| compound | symmetry | method | remark | result |
|---|---|---|---|---|
| tetragonal ytterbium rhodium silicide YbRh2Si2 | I4/mmm, tetragonal | r2SCAN meta-GGA | - | ε″ (interband, 3 eV) 9.5; ε″ (interband, 5 eV) 6.4 |
| tetragonal TaRh6Sn intermetallic | P4/mmm, tetragonal | r2SCAN meta-GGA | - | first-neighbor distance r(Rh–Rh) 2.71 Å; nearest-neighbour bond length d(Ta–Rh) 2.71 Å; nearest-neighbour bond length d(Rh–Sn) 2.75 Å |
| orthorhombic LuOs2Al10 intermetallic | Cmcm, orthorhombic | r2SCAN meta-GGA | - | density of electronic states at εF 0.26 per eV per atom |
| orthorhombic DyNiIn2 intermetallic | Cmcm, orthorhombic | r2SCAN meta-GGA | - | σ_abs/V for a small spherical nanoparticle in water at λ = 400–700 nm 15 μm²/μm³; σ_abs/V for a small spherical nanoparticle in water at λ = 700–1350 nm 5.2 μm²/μm³ |
| Mg2Ni3In3 | P63/mcm | r2SCAN meta-GGA | - | ε″ (interband, 3 eV) 16; ε″ (interband, 5 eV) 5.7 |
| Y13Co2 | P-1 | r2SCAN meta-GGA | metallic, and in good metals electrons carry most of the heat | B/G 1.68; longitudinal sound velocity 3.88 km s⁻¹; transverse sound velocity 2.24 km s⁻¹; average sound speed v_avg 2.48 km s⁻¹; TD 237 K; minimum phonon thermal conductivity 0.48 W/(m·K) |
| triclinic calcium cobalt iridium oxide Ca2CoIrO6 | P-1, triclinic | r²SCAN+U | - | 3d orbital population per Co atom (occupied states) 7.1; occupied Co 3d band center relative to the valence band maximum -2.87 eV; 5d orbital population per Ir atom (occupied states) 6.1; occupied Ir 5d band center relative to the valence band maximum -5.18 eV; 2p orbital population per O atom (occupied states) 5.1; occupied O 2p band center relative to the valence band maximum -3.15 eV |
| monoclinic thallium strontium iodide Tl2SrI8 | C2/m, monoclinic | r²SCAN+rVV10 | - | 6s orbital population per Tl atom (occupied states) 1.3; occupied Tl 6s band center relative to the valence band maximum -6.21 eV; 6p orbital population per Tl atom (occupied states) 1.6; 5p orbital population per I atom (occupied states) 5.3; occupied I 5p band center relative to the valence band maximum -1.38 eV |